Simulation summary

PBEsol+DMFT at 600 K with a fixed double counting, paramagnetic run on Mn1 Ru3 Si4 (space group No. 146), double counting: fixed, bands: pbesol, kelvin: 600 finished: paramagnet's gap by DMFT = 0.0 eV, mass enhancement by DMFT = 2.49, electronic heat capacity coefficient γ by DMFT, per formula unit = 39.0 mJ/(mol K²), lasting local moment by DMFT = 1.73 μB, instantaneous local moment by DMFT = 2.47 μB
r²SCAN+U+rVV10 run on ZrSnGeO6 (space group P42nm) finished: net magnetic moment = 0.00 μB/atom
DD-RSH-CAM with spin-orbit coupling run on GeO2 (space group C2/m) finished: calculated excess of the least direct gap over the band gap by DD-RSH-CAM = 0.07 eV
r²SCAN run on Bi1 Ca1 Cl2 O4 P1 (space group No. 2) finished: net magnetic moment = 0.00 μB/atom
derived from the RPA on the volume (on r²SCAN's orbitals) run on Ta3Nb2Ir15 (space group R-3m) finished: density by the RPA = 20.26 g/cm³
r²SCAN run on Sr8Ni4O15 (space group C2/m) finished: states at Fermi level = 0.162 per eV per atom
PBEsol run on Co1 Mn6 Nb4 Si1 (20-21) surface (space group No. 164), non-spin-polarized finished: surface energy = 3.25 J/m2
r²SCAN+rVV10 run on B8 Ba4 Mn1 O24 Ti3 (space group No. 167) finished: shear modulus = 42 GPa, Young's modulus = 111 GPa